Computed values

With DFT-LDA, we obtain for an ultrathin sheet of NiTa2S4 [P-3m1, no. 164] (2 layers) a net spin moment of 0.0 μ_B/atom.